DFT results

DFT (PBEsol) run on Ti₃CoPd₂Ge₃ [Amm2, No. 38] finished: DOS within ~0.2 eV of E_F = 0.821 states/eV per atom
DFT (PBEsol) run on Be₂HgZn₂Se₅ [R3m, No. 160], uniaxial strain ε = +0.75% along [11-20] finished: electron effective mass m* = 0.11 m₀
DFT-LDA run on ScNiZnAl [F-43m] finished: atomic volume = 13.9 Å³/atom
rev-vdW-DF2 run on Ga₂Al₄N₃P₃ [P3m1, No. 156] finished: atomic volume = 15.3 Å³/atom
DFT (PBEsol) run on K₃MgZn₂Sb₃O₁₂ [C2, No. 5] finished: electron effective mass m* = 0.50 m₀
DFT (PBEsol) run on Hf₂CrNi [P4/mmm, No. 123], keeping the Hf₂CrPt lattice finished: DOS within ~0.2 eV of E_F = 1.048 states/eV per atom, avg. Fermi velocity v_F = 2.978 10⁵ m/s, spin polarization around the Fermi energy = -29.43 %, Voigt–Reuss–Hill shear modulus = 45.76 GPa, VRH-averaged elastic modulus E = 121.5 GPa, C11 = 185.2 GPa
DFT (PBEsol) run on BaAl₂TiO₆ [R-3, No. 148] finished: computed band gap = 3.25 eV
DFT-LDA run on C₄₈H₂₆N₂₀ [P-1, No. 2] (remark: doubtful: the gap is so narrow that the bands may be crossed or inverted) finished: computed smallest direct gap = 0.133 eV
PET-OMat-S (machine-learned potential) run on Lu₂S₂Te [P-3m1, No. 164] finished: frequency of the lowest Γ-point optical mode (negative values denote imaginary frequencies) = 65.59 cm^-1
DFT (PBEsol) run on SrBa4O5 [C2/m] (remark: doubtful) finished: electron effective mass m* = 0.50 m₀
DFT-LDA run on FeCo3Ni2 [Cmmm] finished: DOS within ~0.2 eV of E_F = 1.136 states/eV per atom, spin polarization around the Fermi energy = -66.29 %, largest single-site spin moment (m_max) = 2.542 μB
r²SCAN+D3(BJ) run on VSn₄S₁₀ [P-3m1, No. 164] finished: computed band gap = 0.00 eV